DFT results

compound	space group	case	theory	result
TiNb12Sn3 intermetallic	Pmmm	compare: mixture	LDA against the same mixture relaxed again	formation energy with respect to competing phases (LDA) 2 meV per atom
iron gallium selenide Fe2Ga2Se5	C2/m	-	r2SCAN+rVV10	max. atomic moment 3.35 μB; volume magnetization μ_0M 0.00 T; FM stabilisation energy against the most favourable competing order -118 meV per magnetic atom
ScFeIr intermetallic	Imma	V_Fe (q = 0) center, Fe-rich growth conditions	r²SCAN	E_form 1.9 eV
AgZn2InS4	I-4	-	r2SCAN+rVV10	E_form -0.8 eV atom⁻¹